| crystal | functional | remark | result |
|---|---|---|---|
| a-Hf₀.₆₁Al₀.₃₁La₀.₀₈Ox | r2SCAN with HSE06's shift | a learned potential made the glass | computed Tauc bandgap Eg 5.67 eV; index of refraction at 633 nm 1.975 |
| a-Si-Ba-O-N (cation ratio Si:Ba = 92:8, N/(N+O) = 0.34) | r²SCAN | a learned potential made the glass | static relative permittivity εr 6.16 |
| amorphous Ge26Si7Sb5S49.6Se12.4 | r2SCAN+D3 | a learned potential made the glass | energy of formation (E_form) -0.328 eV atom⁻¹ |
| a-Si₃C₃H₄ (density 1.996 g/cm³) | r2SCAN+rVV10 | a learned potential made the glass | Young's modulus (Y) 108 GPa; average bond distance 1.895 Å; formation energy relative to the pure elements -0.00311 eV atom⁻¹; calculated pressure -1.5 GPa |
| a-Ta₀.₆₈Si₀.₂₄La₀.₀₈Ox | r2SCAN+rVV10 | a learned potential made the glass | dens. 6.377 g/cm^3; Young's modulus (Y) 83.9 GPa; mean number of nearest neighbours around a cation 5.40; average bond distance 1.958 Å; formation energy relative to the pure elements -3.07 eV atom⁻¹ |
| a-Ge–As–Te–Se (18 at.% Ge, 23 at.% As, 7 at.% Te and 52 at.% Se) | r2SCAN with HSE06's shift | a learned potential made the glass; this method failed a lab check: Tauc gap, between like materials | computed Tauc bandgap Eg 1.28 eV |
| a-Hf₀.₅₈Ti₀.₂₁Si₀.₁₁Y₀.₁Ox | r2SCAN+rVV10 | a learned potential made the glass | dens. 7.178 g/cm^3; Young's modulus (Y) 126 GPa; mean number of nearest neighbours around a cation 6.01; average bond distance 2.058 Å; formation energy relative to the pure elements -3.56 eV atom⁻¹ |
| amorphous Ge24S46Te30 | r2SCAN+rVV10 | a learned potential made the glass | dens. 3.793 g/cm^3; Young's modulus (Y) 15.7 GPa; mean coordination 2.50; average bond distance 2.374 Å; formation energy relative to the pure elements -0.156 eV atom⁻¹ |
| amorphous Sb19Si18Te63 | r2SCAN with HSE06's shift | a learned potential made the glass | index of refraction at 1550 nm 3.681 |
| amorphous zinc indium oxide (Zn₀.₅₅In₀.₄₅O₁.₂₂₅) | r²SCAN | a learned potential made the glass | static relative permittivity εr 14.2 |
| amorphous B53Si26P11Li10 oxide | r2SCAN+rVV10 | a learned potential made the glass | dens. 2.155 g/cm^3; Young's modulus (Y) 47.2 GPa; mean number of nearest neighbours around a cation 3.58; average bond distance 1.548 Å; formation energy relative to the pure elements -2.62 eV atom⁻¹ |
| amorphous Ti46Nb32Ta22 oxide | r²SCAN | a learned potential made the glass | static relative permittivity εr 24.3 |
| a-Ge–Si–Sb–Te (11 at.% Ge, 19 at.% Si, 8 at.% Sb and 62 at.% Te) | r2SCAN with HSE06's shift | a learned potential made the glass | index of refraction at 1550 nm 3.465 |
| a-Si₀.₆₄Al₀.₃₆Ox | r²SCAN | a learned potential made the glass | computed Eg (with band tails) 4.74 eV |
| a-La-Zr-Al-O-N (cation ratio La:Zr:Al = 75:19:6, N/(N+O) = 0.46) | r²SCAN | a learned potential made the glass | static relative permittivity εr 27.6 |
| a-Si₀.₆₁Ca₀.₃₉Ox | r2SCAN+rVV10 | a learned potential made the glass | dens. 2.724 g/cm^3; Young's modulus (Y) 69.5 GPa; mean number of nearest neighbours around a cation 4.83; average bond distance 2.004 Å; formation energy relative to the pure elements -3.15 eV atom⁻¹ |
| a-Ta₀.₅₁Zn₀.₃₈La₀.₁₁Ox | r²SCAN | a learned potential made the glass | static relative permittivity εr 18.2 |
| a-Sn₀.₅₇Si₀.₂₉W₀.₁₄Ox | r2SCAN with HSE06's shift | a learned potential made the glass | computed Tauc bandgap Eg 3.72 eV; index of refraction at 633 nm 1.839 |
| a-Ta₀.₄₄Zr₀.₃₇Hf₀.₁₉Ox | r2SCAN with HSE06's shift | a learned potential made the glass | computed Tauc bandgap Eg 4.94 eV; index of refraction at 633 nm 2.096 |
| a-Sb–Te–Se (46 at.% Sb, 21 at.% Te and 33 at.% Se) | r2SCAN+rVV10 | a learned potential made the glass | dens. 5.579 g/cm^3; Young's modulus (Y) 20.9 GPa; mean coordination 2.61; average bond distance 2.765 Å; formation energy relative to the pure elements -0.0881 eV atom⁻¹ |
| a-Hf₀.₇₂Mg₀.₂₈Ox | r2SCAN+rVV10 | a learned potential made the glass | dens. 8.164 g/cm^3; Young's modulus (Y) 142 GPa; mean number of nearest neighbours around a cation 5.94; average bond distance 2.084 Å; formation energy relative to the pure elements -3.56 eV atom⁻¹ |
| amorphous Si59Ca41 oxynitride with 17% N | r²SCAN | a learned potential made the glass | static relative permittivity εr 8.91 |
| amorphous Si89B11 at 2.267 g/cm³ | r2SCAN+rVV10 | a learned potential made the glass | Young's modulus (Y) 115 GPa; average bond distance 2.298 Å; formation energy relative to the pure elements 0.312 eV atom⁻¹; calculated pressure -1.8 GPa |
| a-Si₀.₆₆Y₀.₂₃P₀.₁₁Ox | r²SCAN | a learned potential made the glass | static relative permittivity εr 6.27 |
| a-Si–N–O–H (62 at.% Si, 7 at.% N, 7 at.% O and 24 at.% H, density 2.115 g/cm³) | r2SCAN+rVV10 | a learned potential made the glass | Young's modulus (Y) 77.7 GPa; average bond distance 2.182 Å; formation energy relative to the pure elements -0.244 eV atom⁻¹; calculated pressure 1.1 GPa |
| a-SiLiBOx (Si:Li:B = 81:12:7) | r2SCAN+rVV10 | a learned potential made the glass | dens. 2.248 g/cm^3; Young's modulus (Y) 64.4 GPa; mean number of nearest neighbours around a cation 3.89; average bond distance 1.650 Å; formation energy relative to the pure elements -2.90 eV atom⁻¹ |
| a-Si-Zr-Sr-O-N (cation ratio Si:Zr:Sr = 70:16:14, N/(N+O) = 0.61) | r2SCAN with HSE06's shift | a learned potential made the glass | computed Tauc bandgap Eg 3.98 eV; index of refraction at 633 nm 1.981 |
| a-Si₀.₅₉Al₀.₃₁Na₀.₁Ox | r²SCAN | a learned potential made the glass | static relative permittivity εr 5.45 |
| a-HfScOx (Hf:Sc = 82:18) | r2SCAN+rVV10 | a learned potential made the glass | dens. 8.464 g/cm^3; Young's modulus (Y) 133 GPa; mean number of nearest neighbours around a cation 6.29; average bond distance 2.099 Å; formation energy relative to the pure elements -3.74 eV atom⁻¹ |
| amorphous Sn33In26Al24Ga17 oxide | r²SCAN | a learned potential made the glass | static relative permittivity εr 13.4 |
| a-Ga–Se (26 at.% Ga and 74 at.% Se) | r2SCAN+rVV10 | a learned potential made the glass | dens. 4.555 g/cm^3; Young's modulus (Y) 22.0 GPa; mean coordination 2.74; average bond distance 2.411 Å; formation energy relative to the pure elements -0.339 eV atom⁻¹ |
| amorphous La65Hf35 oxide | r2SCAN with HSE06's shift | a learned potential made the glass | computed Tauc bandgap Eg 5.26 eV; index of refraction at 633 nm 2.060 |